{"compound": "Na2CoRuO4", "space_group": "C2/m", "method": "DFT (r2SCAN)", "remark": "doubtful: it includes the strain energy of another functional's geometry", "formation energy [eV per atom]": -1.43}
{"compound": "Cd₃ZnS₂Se₂", "space_group": "P3m1, No. 156", "system": "neutral zinc-on-cadmium antisite defect (Zn(Cd)) (next to 1 S and 3 Se), 32-atom cell", "method": "DFT (PBE)", "mean radial displacement of the defect's first coordination shell (positive outward) [Å]": -0.149, "maximum host-atom displacement [Å]": 0.185}
{"compound": "ScBi₂AlO₆", "space_group": "R3, No. 146", "method": "hybrid DFT (HSE06)", "computed largest spacing between adjacent energy levels near the Fermi level [eV]": 4.091, "computed HOMO-LUMO gap [eV]": 4.091}
{"compound": "TaSb2", "space_group": "C2/m", "system": "(001) surface, 7.1 Å film", "method": "SevenNet-0 (machine-learned potential)", "surface energy γ [J/m^2]": 1.35}
{"compound": "Cu₃SbSe₄", "space_group": "I4̄2m, No. 121", "system": "neutral antimony-on-copper antisite defect (Sb(Cu)) (site 1 of 2), 32-atom cell", "method": "DFT-LDA", "mean density of states in a window of roughly ±0.4 eV centred on EF [states/eV per atom]": 0.403}
{"compound": "ZnTe", "system": "aluminum on the zinc site (Al(Zn)), 1 in 16", "expt.": "undoped ZnTe (cubic, F-43m): band gap 2.25 eV (300 K)", "method": "DFT (PBE)", "computed largest spacing between adjacent energy levels near the Fermi level [eV]": 1.012, "computed HOMO-LUMO gap [eV]": 0.000}
{"compound": "Ge₂SnSiO₈", "space_group": "Pmmm, No. 47", "method": "SevenNet-0 (machine-learned potential)", "bulk modulus B0 [GPa]": 220}
{"compound": "L12-ordered Fe₃Pt(111) slab", "system": "8.5 Å film", "method": "WC", "E_vac − EF [eV]": 4.94}
{"compound": "Mn₂InB₂(100) slab", "space_group": "Cmmm, No. 65", "system": "4.3 Å film", "method": "rev-vdW-DF2", "remark": "doubtful: it includes the strain energy of another functional's geometry", "surface energy γ [J/m^2]": 2.92}
{"compound": "MoRu(112̄0) slab", "space_group": "P6̄m2, No. 187", "system": "4.1 Å film", "method": "DFT (PBEsol)", "E_vac − EF [eV]": 4.16}
{"compound": "HfSiC2", "space_group": "R3m", "system": "Ta substituting for Hf, 1 in 7", "method": "DFT (PBEsol)", "net spin magnetic moment per cell [Bohr magnetons]": 0.915, "largest local spin magnetic moment μ_spin [Bohr magnetons]": 0.086}
{"compound": "CaCd2Zn5O8", "space_group": "P3m1", "system": "In substituting for Cd (site 1 of 2), 25% In", "method": "DFT (PBEsol)", "computed HOMO-LUMO gap [eV]": 0.000}
{"compound": "ZrTa₄C₅", "space_group": "Immm, No. 71", "method": "DFT (PBE)", "formation energy [eV per atom]": -0.71}
{"compound": "ordered Mg₀.₅Cd₀.₅Se", "space_group": "R3m, No. 160", "system": "neutral selenium monovacancy (V(Se)) (next to 3 Cd and 1 Mg), 28-atom cell, from the pure elements", "method": "PET-OMat-S (machine-learned potential)", "energy of formation [eV]": 2.75}
{"compound": "FeB-type TiSi", "space_group": "Pnma, No. 62", "system": "germanium on the silicon site (Ge(Si)), 25% Ge", "method": "DFT (PBE)", "mean density of states in a window of roughly ±0.4 eV centred on EF [states/eV per atom]": 0.431}
{"compound": "Sc₂AlN₃", "space_group": "P2₁/m, No. 11", "system": "neutral oxygen in an interstitial position (Oᵢ), 24-atom cell, from the pure elements", "method": "DFT (r2SCAN)", "energy of formation [eV]": -1.55}
{"compound": "Ni₂PdAu", "space_group": "Pmm2, No. 25", "method": "revPBE", "magnetic moment per atom [μB per atom]": 0.39}
{"compound": "Cd₄Zn₄STe₇", "space_group": "P1, No. 1", "system": "neutral zinc monovacancy (V(Zn)) (site 2 of 4), 32-atom cell, from the pure elements", "method": "DFT (PBEsol)", "remark": "doubtful: it includes the strain energy of another functional's geometry", "energy of formation [eV]": 2.11}
{"compound": "wurtzite CdSe", "system": "neutral cadmium monovacancy (V(Cd)), 36-atom cell, Cd-rich", "method": "DFT (PBEsol)", "energy of formation [eV]": 3.30}
{"compound": "CoAg", "space_group": "P6̄m2, No. 187", "method": "optB86b-vdW", "magnetic moment per atom [μB per atom]": 0.84}
{"compound": "Ga3Al2P2As3", "space_group": "Imm2", "method": "PET-OMat-S (machine-learned potential)", "formation energy [eV per atom]": -0.43}
{"compound": "FeCoNi2", "space_group": "Pmmm", "system": "(110) surface, 8.0 Å film", "method": "DFT (PBEsol)", "magnetic moment per atom [μB per atom]": 1.44}
{"compound": "CoNi3Si8", "space_group": "Pm-3m", "system": "neutral Ni vacancy, 24-atom cell", "method": "SCAN", "mean density of states in a window of roughly ±0.4 eV centred on EF [states/eV per atom]": 0.242}
{"compound": "MgSb2", "space_group": "P21/m", "system": "(010) surface, 8.1 Å film", "method": "DFT (PBE)", "computed band-gap energy [eV]": 0.00}